- BC adsorbate on Ir(211): RPBE//rev-vdW-DF2 (remark: the same calculation in rev-vdW-DF2 missed its lab check) formation energy relative to BH3(g), CH4(g) and H2(g) -0.02 eV
- carborundum (space group P63mc, No. 186), Si-site B impurity at the basal 30° Shockley partial dislocation with C core, 4H polytype, Burgers vector 1/3⟨1-100⟩, line along ⟨11-20⟩, glide plane (0001), core structure: glide set, with its core atoms paired along the line, one defect per 12.3 Å of line: dielectric-dependent r²SCAN hybrid on r²SCAN geometries (remark: the same calculation in r2SCAN missed its lab check in Si) defect–dislocation interaction energy at defect charge q = -1, with attraction counted as positive 0.29 eV
- O vacancy in a stack of monoclinic HfO2(010) sandwiched between W(110) electrodes, with an excess of 5.6 O per nm², monoclinic HfO2 region, 9.0 Å away from the last atomic plane of the electrode at interface 1, bonded to 3×Hf, 9.4×10¹³ cm⁻²: r2SCAN meta-GGA (remark: one site in one model; another charge is nearly as low) defect charge q for the Fermi level at that of the electrode 0.00 e, electrons donated by the defect to the electrode (Bader) 0.01, shortest distance across the vacancy, Hf-Hf 3.28 Å
- m-HfO2 (P21/c) with Ce on 6.25% of cation sites, layered dopant ordering in contiguous cation planes normal to the polar-phase c axis, unstrained Hf30Ce2O64 supercell: DFT (PBEsol) (remark: not checked against measurements) energy above the polar orthorhombic phase (Pca2_1) -44.1 meV per formula unit
- gas-phase oxidative addition Ir(C2H4)Cp + H2O → IrH(C2H4)Cp(OH): ωB97M-V//ωB97X-D3(BJ) (remark: this method missed its lab check on activation energies) enthalpy of the singlet transition state relative to the separated reactants at 298 K 6.1 kJ/mol
- N at the Cu(111)/α-quartz SiO2(0001) coincidence interface with O-terminated SiO2, A = 0.66 nm² per solute, coincidence lattice of 4:1 surface meshes, azimuthal rotation 0°, SiO2 strained by 2.8% and 2.8%: DFT (PBEsol) (remark: the same calculation in r2SCAN missed its lab check; an idealized interface, with no sites tried inside the SiO2; the conductor would break within itself first; the bare oxygen-rich face may have a lower form) Rice-Wang change in work of separation per solute atom, solute on the Cu fracture surface (negative if embrittling) -1.06 eV
- ZrO2 (polar orthorhombic Pca2₁) doped with Sr on 3.12% of the cation sublattice and charge-balanced by vacancies on 1.56% of O sites, biaxially strained (-2%) (111) film, single Zr31SrO63 SQS, coherent polarization reversal through the tetragonal structure: r²SCAN+rVV10 (remark: not checked against measurements) ΔEsw (switching barrier) 43.4 meV per formula unit, ΔE(reversed − initial), same dopant site occupancy 36.7 meV per formula unit, spontaneous polarization Ps (half the switched charge along c) 51.9 μC cm⁻², Ps (⊥ film plane) 30.9 μC cm⁻²
- SiClF3 adsorbate on the silicon-terminated (111) face of TiSi2 in the C54 structure: detailed balance with unit sticking on r²SCAN+rVV10//rev-vdW-DF2 (remark: the same calculation in rev-vdW-DF2 missed its lab check on binding energies) log10 of the thermal desorption rate constant k_des in s⁻¹ at 200 °C 13.3, log10 of the thermal desorption rate constant k_des in s⁻¹ at 300 °C 13.6, log10 of the thermal desorption rate constant k_des in s⁻¹ at 400 °C 13.8